Simulation summary

bare cubic TaN(100), distorted, N atom (bonded to 2 H, and to 2 Ta of the surface) of intact adsorbed NH2, coverage 0.65 per nm² by PBEsol ΔSCF on r2SCAN+rVV10 geometries (remark: its lab check passed, but had no case like this; the thin slab distorts; the surface is metastable, as it has a lower form; the slab is probably too thin, so it may be 0.4 eV off) -> binding energy Eb of the nitrogen 1s level with respect to the Fermi energy after calibration to one experimental line 398.63 eV, N 1s binding energy shift relative to the substrate peak -0.01 eV
free-standing HfO₂ slab (parent phase: polar orthorhombic Pca21, orientation: (001), cation layers: 2), polarization along c, 1 OH⁻ adsorbed on the positive surface and 1 H⁺ on the negative surface per 26 Å² cell by r2SCAN+rVV10 (remark: not checked against measurements) -> percent change in the distance between cation planes 1 and 2 with respect to the bulk (counting from the positively polarized surface) -6.2 %
polar orthorhombic ZrO₂ (space group 29) with cation-site Y at 6.25% and compensating O vacancies on 1.56% of the O sublattice, Zr₃₀Y₂O₆₃ SQS supercell, one configuration, matched to the polar phase's (111) plane at +1% biaxial strain, own lowest-energy orientation by HSE06 on r2SCAN+rVV10 geometries (remark: not checked against measurements) -> total energy difference with respect to the Pca2_1 ferroelectric film 0.0 meV per formula unit
Ru(EtCp)2 adsorbed on β-Si3N4(0001) with 6.0 NH2 and 6.0 NH per nm², molecularly adsorbed at 0.67 per nm² by ωB97M-V//r2SCAN+rVV10 (remark: not checked against measurements) -> ΔE_ads (negative means binding) -0.85 eV
intermetallic Zr₂Al in I4/mcm, #140, (111)-oriented single crystal, current in the (111) plane at 90° to [10-1], completely diffuse boundary scattering at the surfaces by r2SCAN + a Boltzmann size-effect model (remark: not checked against measurements; its bulk resistivity comes from a calculation that missed its lab check) -> resistivity of a 5 nm wide square wire at 295 K 78.8 uOhm cm, resistivity of a 10 nm wide square wire at 295 K 62.9 uOhm cm, resistivity of a 20 nm wide square wire at 295 K 55.5 uOhm cm
formation of Ta(N(CH₃)₂)I4 and SiH₃I from TaI₅ and SiH₃N(CH₃)₂ by gas-phase ligand exchange by ωB97X-D3(BJ) -> Δ‡S at 298 K and 1 bar (singlet PES, referenced to separated reactants) -211.8 J/(mol K), zero-point energy of the singlet transition state relative to the separated reactants 8.8 kJ/mol
*SiH₂N(C(CH₃)(NCH₃))(CH₃) → *SiHN(C(CH₃)(NCH₃))(CH₃) + *H over Cu(111) by RPBE//rev-vdW-DF2 (remark: not checked against measurements) -> reaction energy with each species adsorbed separately 0.18 eV
amorphous In-Ga-Zn oxide (In:Ga:Zn = 3:2:1), O atom (of a hydroxyl; neighbours In at 2.04 Å (which has 5 O), In at 2.16 Å (6 O); H at 0.984 Å; 0.98 Å from the defect) at interstitial H (charge -1; as a hydroxyl; nearest metals In at 2.6 Å, In at 2.7 Å, In at 2.9 Å, In at 2.9 Å and Ga at 3.2 Å) by r²SCAN (remark: not checked against measurements; a learned potential made the glass; it may ionize in a larger cell; metals trap two of the electrons, and in HSE06 such forms are almost never as stable as charge +1; without the cell's charged background, about 0.2 eV higher per unit of positive charge; with the core hole its sign may differ) -> initial-state O 1s core-level shift (CLS) from the mean O binding energy in the defect-free film 0.58 eV, initial-state chemical shift of the O 1s XPS binding energy from the same atom's defect-free value 0.73 eV
InGaZnO₄ in a low-density amorphous state at 5.24 g/cm³, In atom (bonded to 5 O; to 6 O without the defect; 3.52 Å from the defect) at an O vacancy (charge 0; the missing O was bonded to 1 Ga and 2 Zn; nearest metals Ga at 1.4 Å, Zn at 1.6 Å, Zn at 2.4 Å, Zn at 3.2 Å and In at 3.5 Å) by r²SCAN (remark: such values missed their lab check, which had only other elements; a learned potential made the glass) -> quadrupole coupling constant C_Q of ¹¹⁵In -206 MHz, quadrupole asymmetry parameter η 0.84
Mg₂Ru₅B₄ (magnesium ruthenium boride) in Pbam, #55, crystal structure from r2SCAN, cell edges c, a, b in order of increasing length by HSE -> ρ₀λ product along a (constant mean free path approximation) 34.6 ×10⁻¹⁶ Ω m², b-axis ρ₀λ figure of merit in the constant-mean-free-path approximation 20.6 ×10⁻¹⁶ Ω m², ρλ along the c axis at constant λ 18.0 ×10⁻¹⁶ Ω m², resistivity × mean free path (constant MFP, based on direction-averaged conductivity) 22.5 ×10⁻¹⁶ Ω m²
free-standing porous h-BN monolayer (one six-atom ring missing, 6 edge atoms capped with one H each) interacting with a single O₂ molecule, dissociated and chemisorbed by r2SCAN+rVV10 (remark: bonds of the sheet break open; the molecule pulls one of the sheet's atoms from its place; one such state, which may not be the lowest) -> calculated HOMO–LUMO gap at the Γ point in a periodic sheet of 72 atoms 4.84 eV
N on O's site in amorphous In-Ga-Zn oxide (In:Ga:Zn = 1:4:1), at an O site originally bonded to Ga at 1.85 Å, Ga at 1.91 Å, Ga at 2.01 Å by HSE (remark: a learned potential made the glass; not checked against measurements, and a related check on crystals missed; a single hole may be bound too weakly; one site in one model) -> effective U of the defect -0.60 eV
diamond-cubic germanium, fluorine interstitial, ground-state structure at each charge state q by DD-r2SCAN -> isotropic elastic dipole in charge state -1 with the Fermi level at the VBM (positive for lattice expansion) 2.9 eV
amorphous In-Ga-Zn oxide (In:Ga:Zn = 1:2:1), O atom (bonded to 3 Ga; 3.52 Å from the defect) at an O vacancy holding one H (charge +1; as H on metal; the missing O was bonded to 1 In, 2 Ga and 1 Zn; nearest metals Ga at 1.8 Å, Ga at 2.1 Å, In at 2.2 Å, Zn at 2.4 Å and Zn at 3.6 Å) by LAK on r2SCAN geometries (remark: such values missed their lab check; a learned potential made the glass) -> NQCC C_Q for ¹⁷O 5.43 MHz
hexagonal wurtzite AlN with a cation-site Be fraction of 4.17% and an anion-site O fraction of 4.17%, fully relaxed, single Al₄₆Be₂N₄₆O₂ SQS by GGA-PBEsol (remark: not checked against measurements) -> a-axis lattice parameter 3.106 angstrom, c 4.960 angstrom
Al/Sc-terminated Al₃Sc(111) with adsorbed Al(CH₃)₂Cl by optB88-vdW//rev-vdW-DF2 (remark: the same calculation in rev-vdW-DF2 missed its lab check; some starts fell apart, so it may be short-lived) -> binding energy to the surface (negative if bound) -1.48 eV, E_f (vs. Al(s), CH₄(g), HCl(g), H₂(g)) -1.55 eV
Y/Ta co-substituted Pca2₁ ZrO₂ (Y on 6.25% of cation sites, Ta on 6.25% of cation sites), ε = -2% (biaxial), (001) film, Zr₂₈Y₂Ta₂O₆₄ SQS supercell, uniform P reversal along the tetragonal-mediated path by r2SCAN+rVV10 (remark: this method missed its lab check; real films switch at far lower fields) -> intrinsic switching field from the maximum slope of the energy path, forward 11.2 MV/cm, homogeneous-switching coercive field from the path's steepest slope, backward 10.0 MV/cm
breakup of free TaF₃(NH₂)⁺ into the NH₂⁺ fragment ion and its neutral partner TaF₃ by ωB97M-V//ωB97X-D3(BJ) (remark: not checked against measurements) -> D(0 K) 7.97 eV
atomic Br adsorbed on Al-terminated γ-TiAl(110) by RPBE//rev-vdW-DF2 (remark: the same calculation in rev-vdW-DF2 missed its lab check on binding energies) -> harmonic-oscillator adsorption free energy at 10 Pa, 200 °C -1.76 eV, harmonic-oscillator adsorption free energy at 10 Pa, 300 °C -1.56 eV, harmonic-oscillator adsorption free energy at 10 Pa, 400 °C -1.36 eV
the Si adatom on Si-terminated C40 TaSi2(10-10), top atoms shifted to the lowest form found in the cut's own cell by RPBE (remark: not checked against measurements; its lowest form is Si vacancy plus 2 × Si adatom; this form of the face wouldn't be stable in equilibrium) -> effective formation energy at 300 °C relative to the stoichiometric bulk crystal -0.27 eV
a-InZnO (In:Zn = 1:3), In atom (neighbours O at 2.07, 2.09, 2.16, 2.21 and 2.34 Å; nearest metal Zn at 3.21 Å; 2.28 Å from the defect) at an O vacancy (charge +1; the missing O was bonded to 2 In and 2 Zn; nearest metals In at 1.8 Å, In at 2.3 Å, Zn at 2.5 Å, Zn at 2.9 Å and Zn at 2.9 Å) by r²SCAN (remark: a learned potential made the glass; it may ionize in a larger cell; this form is never the stable one in HSE06) -> atomic s spin population ρs in the PAW sphere 0.015 electrons, p component of the local spin magnetization in the PAW sphere 0.007 electrons, d contribution to the atomic spin moment inside the PAW sphere 0.003 electrons
amorphous Al2O3 with 7.2 OH per nm², surface O atom (bonded to H and 2 Al; donating an H bond to O; 2.5 Å below the adsorbate-free surface's top heavy atom) beside intact adsorbed AlHMe2, coverage 0.90 per nm² by r2SCAN ΔSCF on r2SCAN+rVV10 geometries (remark: its lab check passed, but had no case like this; one small patch, and a learned potential made the glass; the surface is metastable, as it has a lower form; a bond of the surface opens) -> O 1s core ionization energy (relative to the vacuum level of the surface with no adsorbate, calibrated using one experimental peak) 537.99 eV, O 1s binding energy shift relative to the substrate peak 1.96 eV, initial-state component of the O 1s binding energy shift with respect to the substrate line 1.43 eV, core-hole screening contribution to the O 1s BE shift relative to the substrate signal 0.53 eV
perovskite SrTiO₃ with 1 Sr replaced by Ba in a supercell of 4 formula units, (001) film at +1% biaxial strain, space group Pmm2 by r2SCAN+rVV10 (remark: not checked against measurements; for one orientation of the dopants) -> energy of the strained cell relative to the stress-free cell 7.3 meV per formula unit, ⟨σ∥⟩ (tension positive) 2.1 GPa
OH* → H* + O* on O-precovered Rh(111) (9.9 O atoms/nm²), A = 1.01 nm² by r2SCAN+rVV10//rev-vdW-DF2 (remark: the same calculation in rev-vdW-DF2 missed its lab check on clean surfaces' barriers; the layer rearranges into a higher form than its reference, and a lower one may exist; the search may have missed a lower arrangement of the layer; the products may have a lower form, or attract; the slab's lower magnetic state isn't used) -> reverse reaction barrier with respect to separately adsorbed products 0.70 eV